First-principles data

r²SCAN+rVV10 with HSE06 band edges predicts that a Mg monovacancy in trigonal Al2Mg2Se5 (P-3m1, no. 164) has a number of unpaired electrons (q = -1) of 1 and a number of unpaired electrons (q = -2) of 0.00.
r²SCAN+rVV10 with HSE06 band edges predicts that a Sb self-interstitial in monoclinic Al2InSb3 (Cc, no. 9) (remark: further charges may be stable) has a luminescence band width at 300 K for capture of an electron by the defect with charge 0 of 0.20 eV.
r2SCAN predicts that a neutral Zn vacancy in Nb3Zn3N (Fd-3m) (site 16c at 0 0 0, Zn-rich) has a formation energy of 1.9 eV.
r²SCAN+rVV10 predicts that monoclinic RuInF6 (C2/m, no. 12) has a single-layer thickness (outermost atoms, center to center) of 2.56 angstrom, a center-to-center distance between adjacent layers in the bulk of 4.03 angstrom and a shortest interlayer contact of 2.77 angstrom.
r2SCAN gives an oxygen–tin divacancy in rutile SnO2 (remark: the host may rearrange around v_O–v_Sn(+1); v_O–v_Sn can rearrange into a lower defect) a metastable (0/+) CTL above the VBM of 0.69 eV.
HSE06 predicts that a complex of substitutional Na on the Mg site and substitutional Na on the Mg site in rocksalt MgO has a binding energy of the complex for (Na_Mg–Na_Mg) (q = 0) from Na_Mg (q = 0) + Na_Mg (q = 0) (positive means attraction) of 0.59 eV, a binding energy of the complex for (Na_Mg–Na_Mg) (q = -1) from Na_Mg (q = -1) + Na_Mg (q = 0) (positive means attraction) of 0.31 eV and a binding energy of the complex for (Na_Mg–Na_Mg) (q = -2) from Na_Mg (q = -1) + Na_Mg (q = -1) (positive means attraction) of -0.41 eV.
r2SCAN predicts that the (101) surface plane of tetragonal Ni2B (I4/mcm, no. 140) (terminated by Ni over B) has a work function of 4.9 eV.
r2SCAN gives a small electron polaron in trigonal Pb2BO3Br (P321, no. 150) an energy gain upon self-trapping of 0.35 eV, a depth of the level below the bottom of the conduction band of 1.88 eV, a strain energy of the distorted lattice of 1.53 eV and a migration barrier of 0.20 eV.